DFT results

Cu3O2 (space group Cmmm) | DFT (r2SCAN) | net spin moment: 0.00 μB/atom
Al₇O₂F₁₇ (space group C2, monoclinic) | a fit to the RPA's screening (on r2SCAN's bands) | range-separation parameter μ: 1.49 Å⁻¹